DFT results

When Zr3Pd4Bi4 (I-42m) is calculated with r²SCAN, the volume is 24.3 Å³ per atom.